Calculated properties

At the r²SCAN + T-matrix and Boltzmann transport level, Au on Si's site in diamond cubic Si (Fd-3m) (charge +1, no free-carrier scattering, 1e20 defects/cm³, 300 K, relaxation-time approximation) (remark: this method missed its lab check on dopants that give free carriers; rough, as its electronic state depends on the k-points; rough, as an atom is too loosely held to be harmonic; sensitive to a small gap between the defect's levels) shows a phonon frequency (below which 50% of the heat is carried) of 5.1 THz and a phonon mean free path (below which 50% of the heat is carried) of 21 nm. At the r²SCAN+rVV10 level, the reaction In(CH3)3(g) + NH2* → NH(In(CH3)2)* + CH4(g) (exchange with a surface group; the two bonds swap partners) at a surface Al atom on AlN (10-10) surface, otherwise clean (a neighbouring N bears H, 1.23 nm² cell) (remark: not checked against measurements; the reference surface relaxed to a lower form; the surface rearranged as it relaxed) shows an activation barrier (from the adsorbed state) of 1.77 eV and a transition-state energy (relative to the separated reactants) of -0.69 eV. At the HSE06-D3(BJ)//r²SCAN+rVV10 level, the etch step (*O)SiF3 + HF(g) + H2O(g) → *OH + H2O(g) + SiF4(g) (HF breaking the last Si-O back bond, with H2O as the proton's relay; once the site has reacted with 1 HF) on α-quartz SiO2(0001) slab terminated with 9.7 fluorine atoms per nm² (1.44 nm² cell) (remark: one edge is a state of the slab's back; the saddle covers only a later part of the step) shows a calculated gap of the thin slab with its surface states (at the transition state) of 7.26 eV. According to r²SCAN+rVV10, Cl2 adsorbed on bare anatase TiO2(101) (coverage 0.86 per nm², intact) has a deformation energy of the surface of 0.02 eV, a deformation energy of the adsorbate of 0.00 eV, an interaction energy of the deformed adsorbate and surface of -0.47 eV, a nonlocal dispersion term of the adsorption energy of -0.20 eV, a zero-point energy change on adsorption of 0.02 eV and a highest harmonic wavenumber of the adsorbate of 544 cm-1. At the transition-state theory on r²SCAN+rVV10 level, the reaction [C2H6N]* + Hf(MeCp)2Me(OMe) → Me* + [C2H6N]Hf(MeCp)2(OMe) (Hf(MeCp)2Me(OMe) = methoxo(methyl)bis(methylcyclopentadienyl)hafnium) at a full inhibitor layer of bis(dimethylamino)dimethylsilane (bound by SiMe2(NMe2)2 → SiC4H12N* + C2H6N*; 1.3 per nm²) on bare W(110) (1.48 nm² cell, gas at 10 Pa) (remark: not checked against measurements; from a constrained structure, not a true saddle; with estimated vibrations) shows a log10 of the prefactor of the reaction from the adsorbed state in s⁻¹ (250 °C) of 9.7 and a log10 of the rate constant of the reaction from the adsorbed state in s⁻¹ (250 °C) of -14.6. According to PBEsol (partly with r²SCAN force constants) + T-matrix and Boltzmann transport, a F_As center in cubic boron monoarsenide (#216) (charge +1, 1 unpaired electron, F relaxed off the site, no free-carrier scattering) (remark: the same calculation in r2SCAN missed its lab check on dopants that give free carriers; leaves out scattering by the defect's spin or reorientation; from a small supercell, whose images affect the defect strongly) has a lattice thermal conductivity at 300 K (1e17 defects/cm³) of 1210 W/(m K), a lattice thermal conductivity at 300 K (1e18 defects/cm³) of 929 W/(m K), a lattice thermal conductivity at 300 K (1e19 defects/cm³) of 332 W/(m K) and a lattice thermal conductivity at 300 K (1e20 defects/cm³) of 86.7 W/(m K). According to r2SCAN, a Ta_i center in IGZO (ZnInGaO4) (#160) (remark: the guest may have taken a host atom's site; this charge state isn't settled) has a distance from the Ta atom to its nearest neighbour, O (charge +5) of 1.94 Å. At the r²SCAN+rVV10//rev-vdW-DF2 level, the elementary step Al(CH3)Cl2* → Al(CH3)Cl* + Cl* at the Al/Rh-terminated (110) surface of RhAl (remark: the same calculation in rev-vdW-DF2 missed its lab check; no saddle was found on the path; the top lies below the separated reactants or products) shows an energy of the proposed path's top above the adsorbed reactant of -0.02 eV and an energy of the proposed path's top relative to the gas-phase reactant of -2.09 eV. At the HSE06 level, V_O with 2 added H near the a-HfO2/a-InGa3Zn2O8 interface (1.0 Å into the amorphous HfO2 from interface 1) (remark: one site in one model; the passivant doesn't stay bonded at the defect) shows a net spin moment (charge state +4) of 0.00 μB. According to HSE06, a Ru_Hf center in monoclinic hafnium dioxide (charge +1, spin 3/2, about C1 symmetry, nucleus: O with 3 Hf at 2.06 to 2.12 Å, 2.76 Å from the atom with the most spin) has a net p spin on the atom (in its PAW sphere) of 0.023 electrons. According to B2GP-PLYP-D3(BJ)//ωB97X-D3(BJ), the gas-phase dissociative electron attachment e⁻ + PMe2(NHMe) → PMe2 + NHMe⁻ (remark: not checked against measurements) has a thermochemical threshold energy at 0 K of 2.78 eV. According to r2SCAN, Si-doped Σ5 (210)[001] symmetric tilt grain boundary of bcc Mo (one solute atom per 0.89 nm²) (remark: not checked against measurements) has a free-surface segregation energy from a substitutional site in bulk Mo (negative if bound) (solute left where the cleavage finds it) of -1.72 eV. At the RPBE//rev-vdW-DF2 level, Rh(CF3C(O)CC(CF3)O)(CO)2(ads) → Rh(CO)2(ads) + CF3C(O)CC(CF3)O(ads) on Rh(111) (remark: the barrier may be far too high, as the path may not begin at the reactant's lowest pose) shows an activation barrier from the adsorbed reactant of 0.39 eV. According to HSE06, a C dangling bond (backed by three C, a C on a Si site of the top layer) with added F near the interface of SiO2 on the polar faces of 4H-SiC (model 4) (1.1 Å into the 4H-SiC from interface 1, the Si face, (0001), of 4H-SiC against SiO2) (remark: one site in one model; shallow levels aren't counted; a lower structure may be missing) has a stable charge across the gap of 4H-SiC of 0.00 e. According to LDA, antipolar orthorhombic (Pbca) Hf0.5Zr0.5O2 with Ce on 6.25% of the cation sites (clamped to the polar phase's (111) plane at -3% biaxial strain, in its own lowest orientation, one quasi-random Hf15Zr15Ce2O64 cell) (remark: not checked against measurements) has a shortest edge of the pseudocubic cell of 4.955 Å, a middle edge of the pseudocubic cell of 4.987 Å and a longest edge of the pseudocubic cell of 5.147 Å. At the scalar-relativistic r²SCAN level, a free pair of neutral sodium and copper atoms (lowest electronic state found, spin-unrestricted) shows an expectation value of S² (1 Å apart) of 0.44, an expectation value of S² (1.1 Å apart) of 0.22, an expectation value of S² (1.2 Å apart) of 0.00, an expectation value of S² (1.3 Å apart) of 0.00, an expectation value of S² (1.4 Å apart) of 0.00 and an expectation value of S² (1.5 Å apart) of 0.00. According to vdW-DF-cx, the L12 Al3Sc(111) / one sheet of graphene / L12 Al3Sc(111) junction (listed from the bottom up, matched at 3:16:3 surface cells, strained by up to 0.9%, each crystal's close-packed rows turned from the last one's by 30° then 30°, the two leads aligned, taking the sheet's zigzag rows) (remark: the same calculation in r2SCAN missed its lab check; an idealized interface) has a work of adhesion (between the graphene and the upper Al3Sc) of 0.38 J/m². At the r2SCAN level, H solute at the Σ5(210)[001] STGB in fcc Cu (most stable interstitial site, one solute atom per 0.86 nm²) (remark: this method missed its lab check) shows a segregation energy from an interstitial site in bulk Cu (negative if bound) of -0.28 eV. At the ωB97M-V/SMD//B3LYP-D4 level, the second transition state in the aqueous cleavage of the Si-O bond of SiH-O at a corner of the cage Si4O6, whose other corners bear H (a cluster model of hydrogen silsesquioxane) by OH⁻ (3 further explicit waters, etchant at 1 mol/L, associative path; at this point: 2 H transfers) shows a Si-O Wiberg bond order (bond to the leaving group) of 0.55, an intrinsic atomic orbital charge on the central Si of 1.59 e and an intrinsic atomic orbital charge on the leaving O of -1.04 e. At the harmonic transition-state theory on optB88-vdW//rev-vdW-DF2 level, SiBrCl* → SiCl* + Br* on Si-terminated TiSi(210) (b < c < a) (remark: the same calculation in rev-vdW-DF2 missed its lab check on barriers) shows a log10 of the forward rate constant in s⁻¹ (200 °C) of 11.9, a log10 of the forward rate constant in s⁻¹ (300 °C) of 12.0, a log10 of the forward rate constant in s⁻¹ (400 °C) of 12.1 and a log10 of the backward rate constant in s⁻¹ (300 °C, per site at unit coverages) of 11.8. According to LAK on r²SCAN geometries, an O atom (bonded to 3 Ga; 3.10 Å from the defect) at an O vacancy holding one H (charge -1; as H on metal; the missing O was bonded to 1 In, 1 Ga and 1 Zn; nearest metals Ga at 1.7 Å, In at 2.1 Å, Zn at 2.5 Å, Ga at 2.9 Å and Ga at 3.1 Å) in amorphous In-Ga-Zn oxide (In:Ga:Zn = 1:2:1) (remark: such values missed their lab check; a learned potential made the glass; it may ionize in a larger cell; metals trap two of the electrons, and in HSE06 such forms are almost never as stable as charge +1) has a quadrupole coupling C_Q of ¹⁷O of 4.16 MHz. According to PBE0-D3(BJ)//ωB97X-D3(BJ), the gas-phase ion-pair formation e⁻ + Ir(thd)(CO)2 → Ir(thd)(CO)⁻ + CO⁺ + e⁻ (thd: 2,2,6,6-tetramethyl-3,5-heptanedionato) (remark: not checked against measurements) has a thermochemical threshold energy at 0 K of 15.48 eV. According to B2GP-PLYP-D3(BJ)//ωB97X-D3(BJ), gaseous OsI3 (name: osmium triiodide) (remark: not checked against measurements; probably a little low, as the bonds to iodine come out too short) has a vertical electron affinity of 2.56 eV and an anion vertical detachment energy of 3.49 eV. At the r²SCAN with spin–orbit coupling level, BaPdSb2 (Cmcm) (r2SCAN structure, axes a < c < b) (remark: without dispersion, so weakly bound layers or chains may lie too far apart) shows a product ρλ of resistivity and mean free path (constant mean free path, along a) of 26.4 ×10⁻¹⁶ Ω m², a product ρλ of resistivity and mean free path (constant mean free path, along b) of 74.9 ×10⁻¹⁶ Ω m², a product ρλ of resistivity and mean free path (constant mean free path, along c) of 20.6 ×10⁻¹⁶ Ω m² and a product ρλ of resistivity and mean free path (constant mean free path, from the conductivity's mean over directions) of 30.1 ×10⁻¹⁶ Ω m². According to B3LYP-D4/C-PCM with no outer waters, the water-solvated [Au(CH2N5)(H2O)] complex (linear, singlet, ligand bound by 1 ring N; ligand, in any protonation state: 5-aminotetrazolate) has a highest harmonic wavenumber of 3780 cm-1. At the r²SCAN+rVV10 level, tetrakis(dimethylamido)hafnium adsorbed on a full inhibitor layer of 2,2,6,6-tetramethyl-3,5-heptanedione (enol) (bound by Hthd → C11H19O2* + ½ H2; 1.9 per nm²), less one molecule per cell, on clean (0001) surface of ruthenium (1.57 nm² cell) shows a shortest distance from the molecule's H to the surface's Ru of 2.01 Å, a height of the precursor's Hf above the undisturbed layer's top heavy atom of 0.3 Å and a net Bader charge of the adsorbed molecule of 0.06 e. At the rev-vdW-DF2 level, CH2CH adsorbed on Si-terminated IrSi(011) (axes b < a < c) (remark: this method missed its lab check) shows a formation energy (against CH4(g) and H2(g)) of 1.70 eV. According to LAK on r²SCAN geometries, an In atom (bonded to 6 O; 2.88 Å from the defect) at interstitial H (charge -1; as a hydroxyl; nearest metals In at 2.7 Å, In at 2.8 Å, In at 2.8 Å, In at 2.8 Å and In at 2.9 Å) in amorphous In-Zn oxide (In:Zn = 5:1) (remark: such values missed their lab check, which had only other elements; a learned potential made the glass; metals trap two of the electrons, and in HSE06 such forms are almost never as stable as charge +1; includes a lasting rearrangement of the glass) has a quadrupole coupling C_Q of ¹¹⁵In of 288 MHz. According to rev-vdW-DF2, SiBrN(CH3)2* → SiN(CH3)2* + Br* on the Si-terminated tetragonal WSi2(112) surface has a Si-Br distance in the transition state (breaking bond) of 2.48 Å, a magnitude of the transition state's imaginary frequency (rigid slab) of 52 cm-1, a net Bader charge on the adsorbate in the transition state of -0.55 e and a zero-point correction to the forward barrier of -0.02 eV. At the binary-encounter-Bethe (BEB) theory on Hartree-Fock orbitals with an ωB97M-V threshold level, gaseous MoCp(allyl)(CO) (name: (allyl)(carbonyl)(cyclopentadienyl)molybdenum) (remark: not checked against measurements; Hartree-Fock's electronic state may differ from DFT's; a ground state's spin is unsure) shows an electron-impact ionization rate coefficient (Maxwellian electrons, kT = 2 eV) of 1.7e-15 m³/s, an electron-impact ionization rate coefficient (Maxwellian electrons, kT = 3 eV) of 9.1e-15 m³/s, an electron-impact ionization rate coefficient (Maxwellian electrons, kT = 5 eV) of 4.5e-14 m³/s and an electron-impact ionization rate coefficient (Maxwellian electrons, kT = 10 eV) of 2e-13 m³/s. According to r²SCAN-D4//ωB97X-D3(BJ), the gas-phase dissociative electron attachment e⁻ + ZnCl(acac) → Zn(acac)⁻ + Cl (acac: acetylacetonato) (remark: not checked against measurements) has a thermochemical threshold energy at 0 K of 3.31 eV. According to RPBE//rev-vdW-DF2, the reaction H2* + Br* → HBr* + H* on Al/Sc-terminated Al3Sc(111) (remark: not checked against measurements) has a reaction energy (each species adsorbed separately) of 1.19 eV.